Calculated properties

| crystal | space group | system | functional | remark | result | expt. |
|---|---|---|---|---|---|---|
| AgSi2H2Br | #11 | - | HSE06 with spin-orbit coupling where it matters, at 300 K | - | HSE06 density-of-states hole mass mdh 2.00 m_0 | - |
| Hf22UMgO24N16 | #6 | - | r2SCANh | - | enthalpy of formation -2.96 eV atom⁻¹ | - |
| Sn2ZrN4(001) surface | #74 | - | r2SCAN+rVV10 | - | specific surface energy 1.83 J/m² | - |
| CuVS3 | Pmn21 | - | r2SCAN | - | ρ_calc 3.23 g/cm3; formation energy with respect to competing phases 121 meV per atom; cohesive energy 4.17 eV atom⁻¹ | - |
| Ag2SiTe3 | #44 | - | HSE06 | - | cell volume per atom 30.6 Å3/atom | - |
| SnSr4N4 | #2 | - | evGW0 | - | computed E_gap 1.83 eV | - |
| Sc14K4Se21(001) surface | #12 | - | r2SCAN | - | specific surface energy 0.26 J/m² | - |
| Sn2Sr5O9(111) surface | #136 | - | r2SCAN | - | specific surface energy 1.11 J/m² | - |
| Tb2BaO4 | #11 | - | HSE06 | 4f levels left out | computed minimum direct band gap 4.59 eV | - |
| Ni2PdIrO8 | Cmm2 | - | r2SCAN | - | magnetic moment 0.21 μ_B/atom | - |
| AlGa2InTe4 | #156 | - | the study of doping limits (r2SCAN+rVV10, against HSE06's band edges) | - | p-type dopability limit above the valence band edge -0.31 eV | - |
| TiSi2O6 | P43212 | (210) surface | r2SCAN | - | specific surface energy 1.49 J/m² | - |
| WLa6O12 | #148 | - | r2SCAN | - | enthalpy of formation -3.52 eV atom⁻¹ | WLa6O12 (phase not stated): formation enthalpy = -6412 kJ/mol |
| HgIrHf2 | #129 | - | r2SCAN | - | ρ_calc 16.09 g/cm3; formation energy with respect to competing phases 118 meV per atom; cohesive energy 5.57 eV atom⁻¹; density of states at the Fermi level 0.50 per eV per atom | - |
| Cu2SiS3 | #5 | - | HSE06 | - | magnetic moment 0.00 μ_B/atom | - |
| NiSi | #59 | - | r2SCAN with the RPA's correction | - | RPA-corrected average energy of a set of vacancies 0.86 eV | - |
| CuPdVO6 | P-421m | - | r2SCANh | - | computed E_gap 0.49 eV | - |
| Ta2Bi2PbO9 | #36 | elements: metals | r2SCAN | - | ΔE for the lowest-energy site swap of two unlike atoms 0.32 eV | - |
| GaClF2 | #12 | - | HSE06+D3 | - | enthalpy of formation -2.25 eV atom⁻¹ | - |
| GaMn3B | #221 | - | r2SCAN | - | enthalpy of formation -0.14 eV atom⁻¹ | - |
| SnIr2Sb4Te | #58 | - | r2SCAN | - | magnetic moment 0.00 μ_B/atom | - |
| CuSbTe | #12 | - | vdW-DF3-opt2 | - | magnetic moment 0.00 μ_B/atom | - |
| AlInGeO5 | #55 | - | r2SCAN | - | cell volume per atom 10.2 Å3/atom | - |
| CuLuS2 | #156 | - | PBEsol | - | enthalpy of formation -1.39 eV atom⁻¹ | - |